When the aqueous cleavage of the Sc-O bond of Sc(OH)F(H2O)-OSc(OH)2(H2O) (a cluster model of Sc2O3) by HF2⁻ (3 further explicit waters, etchant at 1 mol/L, a path on which the metal first binds the new group) is calculated with ωB97M-V/SMD//B3LYP-D4 (remark: this method missed its lab check; includes the metal's uptake of water; the metal may hold too few waters; forms with a further bridge, which can be much lower, were left out), the Gibbs energy change ΔG for forming the prereaction complex from the separated reactants at 25 °C is -79.7 kJ mol⁻¹, the Gibbs free energy of the first transition state (Sc-F bond formation) relative to the separated reactants at 25 °C is -67.3 kJ mol⁻¹ and the Gibbs free energy of the third intermediate (bond intact, new non-water ligand on the metal) relative to the separated reactants at 25 °C is -109.9 kJ mol⁻¹.
We ran ωB97M-V/C-PCM//B3LYP-D4 on the wet chemical oxidation of the Si-Si bond in silicon (cluster model Si(OH)3-SiH2F) by aqueous HO2⁻ (3 further explicit waters, etchant at 1 mol/L, multistep oxidation) (remark: this method missed its lab check) and found that its Gibbs energy change ΔG for forming the prereaction complex from the separated reactants at 25 °C is -21.9 kJ mol⁻¹, its Gibbs energy of activation for TS1 measured from the separated reactants (Si-O formation and H transfer, 25 °C) is -15.2 kJ mol⁻¹, its free energy of the intermediate before bond cleavage with respect to the isolated reactants at 25 °C is -50.9 kJ mol⁻¹, its G_rel of TS2 (Si–O formation, Si–Si and O–O scission, 3 × H transfer, 25 °C, zero at isolated reactants) is -16.8 kJ mol⁻¹ and its Gibbs energy ΔG of the post-reactive complex relative to the reactants at infinite separation (25 °C) is -625.8 kJ mol⁻¹.
When the scission of the Si-N bond of Si(NH2)F2-NHSiH3 (a Si3N4 model cluster) by H2PO4⁻ in aqueous solution (3 further explicit waters, etchant at 1 mol/L, associative path) is calculated with r2SCAN-D4/SMD//B3LYP-D4 (remark: this method missed its lab check), the Gibbs energy change ΔG for forming the prereaction complex from the separated reactants at 25 °C is 13.8 kJ mol⁻¹, the Gibbs energy of activation for TS1 measured from the separated reactants (Si-O formation and H transfer, 25 °C) is 33.4 kJ mol⁻¹, the free-energy difference at 25 °C (first intermediate, an adduct, minus separated reactants) is -38.9 kJ mol⁻¹, the ΔG‡(TS2) with respect to the separated reactants for Si–O bond formation at 25 °C is -3.7 kJ mol⁻¹, the free energy of intermediate 2 (an adduct) with respect to the isolated reactants at 25 °C is -20.9 kJ mol⁻¹ and the relative Gibbs energy of the third transition state (hydrogen transfer, 25 °C, separated reactants = 0) is -25.2 kJ mol⁻¹.
When the aqueous cleavage of the Si-O bond of Si(OSi(OH)3)F2-OSi(OH)3 (a cluster model of SiO2) by acid hydrolysis with H3O⁺ (3 further explicit waters, etchant at 1 mol/L, associative path) is calculated with ωB97M-V/SMD//B3LYP-D4 (remark: this method missed its lab check; probably too high, as the hydronium must stay beside the bond), the Gibbs energy change ΔG for forming the prereaction complex from the separated reactants at 25 °C is 27.1 kJ mol⁻¹, the Gibbs free energy of the first transition state (Si-O bond formation) relative to the separated reactants at 25 °C is 56.9 kJ mol⁻¹, the free-energy difference at 25 °C (first intermediate, an adduct, minus separated reactants) is 55.2 kJ mol⁻¹, the Gibbs free energy of the second transition state (H transfer) relative to the separated reactants at 25 °C is 77.9 kJ mol⁻¹, the free energy of intermediate 2 (an adduct) with respect to the isolated reactants at 25 °C is 74.3 kJ mol⁻¹ and the relative Gibbs energy of the third transition state (hydrogen transfer, 25 °C, separated reactants = 0) is 77.3 kJ mol⁻¹.